Relaxed structures from a DFT study of a free-standing (001) film of 6 cation layers cut from monoclinic (P21/c) ZrO2; 2×1 cell, bare, doped with 2 Dy for Zr and 1 O vacancy per 54 Å² cell

They can include metastable forms, forms that only their symmetry keeps from distorting, and reference structures, such as a clean host or a free molecule. Many lattices were held, and may come from another functional. Learned potentials proposed many of the starting structures, and made any amorphous part.

A film (2 Dy, 47 O and 22 Zr atoms), relaxed in r2SCAN+rVV10:
71
Lattice="10.2594 0 0 0 5.2336 0 0 0 29.4" pbc="T T F"
O 9.287 1.538 6.982
O 4.049 4.396 7.086
O 6.904 4.369 7.069
O 1.073 4.158 7.227
Zr 8.106 0.385 8.002
Zr 5.524 3.415 8.045
Zr 0.138 2.722 8.148
Zr 2.588 4.906 8.296
O 1.705 1.546 8.626
O 6.746 1.778 8.593
O 9.008 4.018 9.156
O 3.921 3.658 9.486
O 3.903 0.982 9.628
O 9.184 1.371 9.653
O 6.372 4.089 9.829
O 1.272 3.864 9.883
Zr 2.651 2.339 10.53
Zr 7.655 2.513 10.486
Zr 10.02 5.035 10.852
Zr 4.838 5.016 10.957
O 6.406 1.176 11.34
O 1.295 1.063 11.354
O 8.438 3.952 11.828
O 3.296 3.891 11.979
O 3.721 1.329 12.241
O 8.842 1.361 12.175
O 0.567 4.203 12.65
O 5.734 4.198 12.728
Zr 7.318 0.276 13.133
Zr 2.162 0.216 13.174
Zr 9.558 2.843 13.513
Zr 4.407 2.858 13.602
O 0.927 1.629 13.955
O 6.041 1.634 13.985
O 7.994 3.968 14.495
O 2.859 3.978 14.577
O 8.438 1.301 14.767
O 3.298 1.288 14.868
O 0.118 3.625 15.336
O 5.199 3.598 15.499
Zr 1.727 2.401 15.815
Zr 6.89 2.417 15.773
Zr 9.147 5.038 16.149
Zr 3.953 5.043 16.267
O 0.518 0.981 16.57
O 5.625 0.98 16.614
O 7.55 3.961 17.144
O 2.45 3.866 17.201
O 8.029 1.403 17.351
O 2.846 1.315 17.501
O 9.973 4.233 17.94
Zr 6.526 0.294 18.396
O 4.685 4.399 18.395
Zr 1.3 0.187 18.505
Zr 8.691 2.904 18.797
Zr 3.461 2.783 18.91
O 0.02 1.606 19.199
O 5.15 1.556 19.313
O 7.057 4.006 19.736
O 2.095 4.006 19.842
O 7.671 1.369 19.948
O 2.436 1.325 20.136
O 9.477 3.781 20.548
Dy 4.14 0.087 20.72
Dy 0.682 2.336 21.108
O 4.35 3.219 21.058
Zr 6.245 2.529 21.151
Zr 8.173 5.089 21.462
O 5.98 0.667 21.83
O 9.678 0.923 22.123
O 7.364 3.521 22.418

A film (2 Dy, 47 O and 22 Zr atoms), relaxed in r2SCAN+rVV10:
71
Lattice="10.2594 0 0 0 5.2336 0 0 0 29.5" pbc="T T F"
O 9.271 1.531 7.012
O 6.913 4.384 7.041
O 4.047 4.417 7.063
O 1.079 4.137 7.219
Zr 8.08 0.387 8.03
Zr 5.526 3.433 8.011
Zr 0.124 2.727 8.159
Zr 2.585 4.909 8.28
O 1.674 1.534 8.644
O 6.729 1.799 8.6
O 9.014 4.034 9.162
O 3.929 3.662 9.46
O 3.896 0.992 9.592
O 9.159 1.386 9.69
O 6.391 4.145 9.774
O 1.277 3.879 9.882
Zr 2.653 2.347 10.511
Zr 7.634 2.544 10.495
Zr 4.848 5.036 10.923
Zr 10.025 5.047 10.862
O 6.4 1.203 11.348
O 1.289 1.089 11.373
O 8.459 3.961 11.829
O 3.315 3.906 11.948
O 3.73 1.328 12.201
O 8.835 1.368 12.229
O 5.792 4.156 12.629
O 0.581 4.2 12.658
Zr 2.171 0.231 13.16
Zr 7.317 0.274 13.152
Zr 4.448 2.863 13.543
Zr 9.562 2.859 13.535
O 0.903 1.613 13.991
O 6.042 1.6 14.005
O 2.886 3.972 14.526
O 8.022 3.986 14.507
O 3.306 1.307 14.819
O 8.429 1.318 14.849
O 5.291 3.687 15.325
O 0.141 3.676 15.373
Zr 1.755 2.427 15.785
Zr 6.892 2.435 15.814
Zr 4.002 5.022 16.186
Zr 9.143 5.047 16.203
O 5.612 1.068 16.641
O 0.458 1.088 16.66
O 2.485 3.888 17.113
O 7.601 3.961 17.171
O 2.848 1.324 17.454
O 8.016 1.412 17.49
O 4.896 4.166 17.97
O 9.955 4.297 18.09
Zr 6.485 0.247 18.419
Zr 1.237 0.38 18.495
Zr 3.607 2.819 18.741
Zr 8.716 2.881 18.944
O 5.038 1.381 19.296
O 0.045 1.699 19.433
O 2.184 4.143 19.651
O 7.048 3.93 19.8
O 7.554 1.31 20.098
O 2.494 1.469 20.164
O 4.385 3.48 20.667
O 9.496 3.821 20.826
Zr 5.998 2.339 21.077
Dy 1.15 2.979 21.135
Zr 3.545 5.228 21.175
Dy 7.86 4.878 21.61
O 5.304 0.68 21.976
O 2.184 4.518 22.328
O 7.046 3.17 22.488

A film (2 Dy, 47 O and 22 Zr atoms), relaxed in r2SCAN+rVV10:
71
Lattice="10.2594 0 0 0 5.2336 0 0 0 29.5" pbc="T T F"
O 9.251 1.495 7.01
O 6.872 4.333 7.08
O 4.014 4.36 7.1
O 1.043 4.114 7.246
Zr 8.067 0.343 8.028
Zr 5.491 3.378 8.055
Zr 0.102 2.685 8.17
Zr 2.556 4.869 8.314
O 6.711 1.744 8.613
O 1.664 1.505 8.654
O 8.979 3.983 9.176
O 3.893 3.623 9.501
O 3.871 0.95 9.635
O 9.146 1.336 9.68
O 6.348 4.07 9.829
O 1.244 3.833 9.903
Zr 2.621 2.304 10.546
Zr 7.619 2.485 10.503
Zr 9.993 5.003 10.874
Zr 4.811 4.986 10.966
O 1.262 1.037 11.381
O 6.371 1.151 11.361
O 8.415 3.919 11.843
O 3.269 3.862 11.993
O 3.692 1.293 12.249
O 8.809 1.327 12.203
O 5.724 4.145 12.709
O 0.541 4.171 12.672
Zr 2.135 0.186 13.194
Zr 7.285 0.243 13.15
Zr 9.53 2.813 13.532
Zr 4.383 2.83 13.603
O 0.892 1.595 13.981
O 6.001 1.582 14.014
O 7.972 3.944 14.51
O 2.833 3.943 14.591
O 8.402 1.279 14.796
O 3.269 1.265 14.877
O 0.088 3.601 15.359
O 5.206 3.618 15.442
Zr 1.703 2.376 15.825
Zr 6.854 2.392 15.792
Zr 9.114 5.014 16.166
Zr 3.948 5.004 16.272
O 0.485 0.959 16.591
O 5.565 1.021 16.664
O 2.401 3.866 17.211
O 7.512 3.951 17.163
O 7.986 1.389 17.387
O 2.818 1.302 17.521
O 9.929 4.218 17.969
O 4.732 4.255 18.223
Zr 6.471 0.28 18.44
Zr 1.279 0.15 18.484
Zr 8.592 2.916 18.818
Zr 3.479 2.783 18.912
O 10.214 1.58 19.194
O 5.01 1.397 19.393
O 2.048 3.974 19.842
O 7.047 4.028 19.777
O 7.584 1.414 19.973
O 2.342 1.334 20.155
O 9.522 3.717 20.583
Zr 0.655 2.338 20.914
Dy 4.021 0.141 20.951
O 4.307 3.273 20.984
Zr 6.208 2.537 21.191
Dy 8.192 5.144 21.625
O 5.831 0.717 21.958
O 10.068 1.101 22.083
O 7.312 3.384 22.49

A film (2 Dy, 47 O and 22 Zr atoms), relaxed in r2SCAN+rVV10:
71
Lattice="10.2594 0 0 0 5.2336 0 0 0 29.5" pbc="T T F"
O 9.188 1.615 7.007
O 6.837 4.469 7.033
O 3.973 4.503 7.059
O 1.01 4.21 7.204
Zr 7.996 0.475 8.028
Zr 5.45 3.521 8.007
Zr 0.045 2.811 8.15
Zr 2.506 4.989 8.274
O 1.584 1.607 8.649
O 6.644 1.886 8.608
O 8.941 4.125 9.151
O 3.855 3.74 9.457
O 3.812 1.071 9.59
O 9.074 1.48 9.683
O 6.319 4.245 9.764
O 1.208 3.968 9.863
Zr 2.573 2.429 10.508
Zr 7.552 2.632 10.496
Zr 9.953 5.135 10.845
Zr 4.766 5.116 10.92
O 1.204 1.185 11.382
O 6.305 1.304 11.368
O 8.39 4.053 11.817
O 3.246 3.986 11.945
O 3.647 1.404 12.199
O 8.748 1.455 12.212
O 5.733 4.213 12.608
O 0.532 4.255 12.6
Zr 7.232 0.367 13.14
Zr 2.093 0.301 13.156
Zr 4.382 2.939 13.544
Zr 9.491 2.957 13.514
O 0.805 1.666 14.008
O 5.918 1.62 14.07
O 2.839 4.048 14.525
O 7.954 4.079 14.489
O 3.222 1.387 14.803
O 8.336 1.432 14.815
O 0.124 3.847 15.265
O 5.248 3.795 15.309
Zr 1.672 2.523 15.748
Zr 6.81 2.501 15.848
Zr 9.025 5.137 16.149
Zr 3.988 5.134 16.193
O 0.279 1.324 16.697
O 5.478 1.233 16.795
O 2.406 4.016 17.107
O 7.505 4.045 17.128
O 2.772 1.414 17.385
O 7.918 1.387 17.436
O 9.977 4.303 17.868
O 4.865 4.233 17.968
Zr 1.279 0.233 18.19
Zr 6.466 0.216 18.424
Dy 3.508 2.924 18.873
Dy 8.919 2.786 18.987
O 4.849 1.204 19.651
O 0.537 1.552 19.659
O 2.347 4.714 19.839
O 7.042 3.91 19.855
O 7.563 1.239 20.081
O 9.658 4.151 20.733
O 4.34 3.347 21.067
Zr 4.004 0.064 21.215
Zr 6.173 2.423 21.153
Zr 0.678 0.396 21.329
Zr 7.932 4.974 21.616
O 5.837 0.603 22.053
O 2.459 0.63 22.251
O 9.39 0.872 22.408
O 7.229 3.35 22.493

A film (2 Dy, 47 O and 22 Zr atoms), relaxed in r2SCAN+rVV10:
71
Lattice="10.2594 0 0 0 5.2336 0 0 0 29.5" pbc="T T F"
O 9.214 1.492 7.023
O 6.863 4.35 7.04
O 3.998 4.397 7.08
O 1.044 4.082 7.222
Zr 8.016 0.354 8.043
Zr 5.474 3.408 8.016
Zr 0.068 2.69 8.165
Zr 2.53 4.868 8.301
O 6.665 1.771 8.617
O 1.598 1.479 8.683
O 8.97 4.009 9.158
O 3.881 3.615 9.477
O 3.829 0.949 9.621
O 9.095 1.362 9.699
O 6.346 4.133 9.769
O 1.235 3.849 9.884
Zr 2.594 2.306 10.537
Zr 7.573 2.517 10.505
Zr 4.795 4.993 10.939
Zr 9.982 5.016 10.858
O 1.221 1.074 11.42
O 6.336 1.178 11.372
O 8.424 3.932 11.817
O 3.273 3.862 11.969
O 3.667 1.278 12.233
O 8.78 1.329 12.228
O 0.566 4.125 12.613
O 5.766 4.083 12.612
Zr 7.269 0.237 13.147
Zr 2.115 0.177 13.191
Zr 9.538 2.821 13.524
Zr 4.398 2.827 13.559
O 0.829 1.518 14.067
O 5.943 1.5 14.058
O 8.014 3.957 14.472
O 2.869 3.934 14.555
O 8.365 1.306 14.83
O 3.249 1.279 14.857
O 0.179 3.716 15.278
O 5.288 3.692 15.304
Zr 1.706 2.386 15.825
Zr 6.812 2.364 15.822
Zr 9.105 5.005 16.14
Zr 4.015 5.021 16.216
O 5.505 1.122 16.788
O 0.305 1.213 16.766
O 7.595 3.855 17.096
O 2.47 3.889 17.153
O 7.919 1.177 17.433
O 2.801 1.289 17.491
O 10.058 4.169 17.871
O 4.966 4.132 17.951
Zr 1.348 0.071 18.32
Zr 6.511 0.067 18.449
Dy 8.882 2.63 18.751
Dy 3.607 2.863 18.968
O 5.077 1.213 19.636
O 0.268 1.3 19.601
O 7.362 3.906 19.797
O 2.487 4.581 19.856
O 7.678 1.228 20.274
O 9.929 3.647 20.78
O 4.777 3.674 20.863
Zr 4.053 0.294 21.089
O 2.65 1.8 21.181
Zr 0.693 2.045 21.349
Zr 6.348 2.52 21.291
Zr 8.512 4.902 21.401
O 5.415 1.083 22.304
O 9.836 0.851 22.395
O 7.453 3.671 22.477

A film (2 Dy, 47 O and 22 Zr atoms), relaxed in r2SCAN+rVV10:
71
Lattice="10.2594 0 0 0 5.2336 0 0 0 29.4" pbc="T T F"
O 6.083 4.821 6.99
O 8.447 1.858 7.173
O 3.297 0.008 7.329
O 0.571 4.118 7.373
Zr 4.667 3.942 7.99
Zr 7.125 0.799 8.145
Zr 9.537 3.029 8.338
Zr 1.768 5.2 8.557
O 5.81 2.31 8.71
O 8.254 4.493 9.04
O 0.457 1.541 9.262
O 3.048 3.816 9.486
O 5.602 4.782 9.639
O 8.142 1.788 9.884
O 0.457 4.114 10
O 2.873 1.19 10.114
Zr 6.686 3.115 10.559
Zr 9.335 0.33 10.808
Zr 1.675 2.69 10.861
Zr 4.191 0.106 11.121
O 5.553 1.662 11.597
O 8.116 4.16 11.618
O 0.74 1.064 11.976
O 3.031 3.783 12.052
O 5.592 4.1 12.197
O 8.498 1.397 12.467
O 0.535 3.656 12.525
O 3.392 0.979 12.964
Zr 4.592 2.678 13.346
Dy 7.164 5.147 13.436
Zr 1.791 4.962 13.471
Zr 9.75 2.361 13.67
O 5.659 1.291 14.485
O 1.124 1.426 14.598
O 3.163 3.634 14.638
O 8.441 3.696 14.57
O 5.849 3.755 14.777
O 8.489 1.105 15.145
O 0.678 4.061 15.126
Zr 6.974 2.443 15.9
Dy 4.622 5.068 16.008
Zr 1.795 2.681 16.201
Zr 9.427 4.895 16.295
O 6.245 0.903 17.005
O 8.422 3.303 17.098
O 0.617 1.203 17.17
O 3.257 1.408 17.194
O 3.084 3.987 17.243
O 5.7 3.621 17.52
O 0.606 3.723 17.757
O 8.58 0.63 17.961
Zr 1.967 0.081 18.423
Zr 9.558 2.299 18.723
Zr 4.166 2.8 18.723
Zr 6.839 5.06 18.703
O 5.422 1.241 19.461
O 8.037 3.459 19.574
O 0.376 0.572 19.777
O 2.847 1.483 19.828
O 3.011 4.126 19.757
O 5.488 3.868 20.254
O 7.856 0.786 20.422
O 0.166 3.085 20.581
Zr 4.213 0.247 21.003
Zr 6.727 2.37 21.115
Zr 9.109 4.566 21.222
Zr 1.218 1.482 21.41
O 5.46 1.293 22.134
O 2.719 0.497 22.243
O 7.871 3.472 22.272
O 10.109 0.552 22.41

A film (2 Dy, 47 O and 22 Zr atoms), relaxed in r2SCAN+rVV10:
71
Lattice="10.2594 0 0 0 5.2336 0 0 0 29.2" pbc="T T F"
O 8.439 1.242 7.013
O 0.43 3.87 7.007
O 3.374 3.87 7.219
O 6.164 3.993 7.239
Zr 9.69 2.444 7.97
Zr 7.314 0.042 8.146
Zr 1.845 4.705 8.102
Zr 4.764 3.139 8.426
O 1.052 1.332 8.528
O 6.094 1.489 9.055
O 8.473 3.769 9.096
O 3.528 1.461 9.236
O 8.686 1.158 9.6
O 0.707 3.727 9.565
O 3.286 4.065 9.835
O 5.989 4.145 9.825
Zr 2.008 2.295 10.352
Zr 4.705 0.342 10.635
Zr 7.411 2.456 10.594
Zr 9.647 4.93 10.79
O 0.884 0.93 11.277
O 5.924 1.665 11.726
O 8.139 3.945 11.795
O 3.29 1.624 11.897
O 8.573 1.351 12.133
O 0.538 3.708 12.152
O 4.93 4.412 12.285
Dy 1.83 0.083 13.231
Dy 6.984 0.104 13.325
Zr 4.482 2.671 13.33
Zr 9.487 2.737 13.455
O 0.652 1.575 14.233
O 3.068 3.781 14.236
O 5.681 1.471 14.406
O 8.283 3.977 14.482
O 3.182 1.261 14.637
O 5.689 3.964 14.793
O 8.3 1.389 14.893
O 0.554 4.113 14.912
Zr 1.904 2.637 15.672
Zr 4.443 0.065 15.806
Zr 6.911 2.632 15.935
Zr 9.422 5.217 16.024
O 5.9 1.032 16.807
O 2.979 4.147 16.844
O 0.553 1.461 16.868
O 8.15 3.938 16.984
O 3.189 1.538 17.151
O 5.581 3.778 17.408
O 8.276 1.265 17.577
O 0.389 4.081 17.614
Zr 1.831 0.267 18.207
Zr 6.817 0.007 18.47
Zr 9.521 2.636 18.531
Zr 4.061 2.939 18.528
O 5.335 1.41 19.283
O 7.951 3.652 19.43
O 0.243 0.909 19.502
O 2.906 4.323 19.453
O 2.739 1.673 19.699
O 5.357 4.016 20.118
O 7.729 0.924 20.205
O 0.101 3.365 20.444
Zr 4.097 0.399 20.808
Zr 6.589 2.518 20.928
Zr 8.956 4.742 21.099
Zr 1.12 1.69 21.206
O 2.562 0.586 22.024
O 5.328 1.448 21.956
O 7.732 3.621 22.114
O 9.971 0.799 22.193

A film (2 Dy, 47 O and 22 Zr atoms), relaxed in r2SCAN+rVV10:
71
Lattice="10.2594 0 0 0 5.2336 0 0 0 29.3" pbc="T T F"
O 6.374 4.732 6.979
O 8.613 1.829 7.104
O 3.51 4.815 7.155
O 0.777 3.995 7.251
Zr 5.002 3.813 7.984
Zr 7.377 0.731 8.151
Zr 9.76 2.927 8.265
Zr 2.01 5.051 8.39
O 6.047 2.198 8.801
O 8.639 4.52 8.946
O 0.735 1.427 9.129
O 3.211 1.167 9.643
O 3.37 3.811 9.566
O 5.844 4.709 9.622
O 8.441 1.833 9.799
O 0.795 4.052 9.925
Zr 9.632 0.229 10.674
Zr 2.059 2.497 10.669
Zr 6.905 2.965 10.663
Zr 4.252 5.218 10.979
O 7.911 4.626 11.424
O 5.611 1.558 11.629
O 0.517 1.654 11.858
O 3.132 1.318 12.157
O 2.956 3.896 12.204
O 5.603 4.082 12.24
O 8.047 1.962 12.263
O 10.253 4.371 12.378
Zr 7.049 0.357 13.092
Zr 4.431 2.628 13.225
Dy 1.583 0.241 13.358
Zr 9.465 2.855 13.452
O 8.002 4.125 14.227
O 5.538 1.216 14.265
O 0.364 1.575 14.611
O 8.122 1.415 14.716
O 3.006 1.622 14.75
O 4.951 3.831 14.848
O 0.429 4.067 14.989
Zr 9.268 0.174 15.839
Zr 4.271 0.299 15.816
Dy 6.732 2.742 15.9
Zr 1.548 2.583 16.107
O 2.742 4.275 16.448
O 8.154 4.108 16.855
O 5.623 1.127 16.999
O 0.475 1.02 17.117
O 3.052 1.5 17.333
O 8.221 1.337 17.481
O 5.641 3.749 17.68
O 0.667 3.457 17.857
Zr 1.973 5.14 18.308
Zr 7.088 5.063 18.404
Zr 4.45 2.398 18.659
Zr 9.64 2.131 18.801
O 3.235 3.949 19.256
O 8.138 3.471 19.429
O 5.607 0.901 19.52
O 0.463 0.437 19.688
O 2.987 1.238 19.897
O 8.14 0.776 20.141
O 5.332 3.324 20.512
O 0.238 2.901 20.663
Zr 4.296 5.084 20.946
Zr 6.763 2.036 21.147
Zr 9.147 4.378 21.158
Zr 1.366 1.236 21.377
O 5.651 0.773 22.118
O 2.737 5.224 22.14
O 7.899 3.291 22.184
O 10.164 0.38 22.321
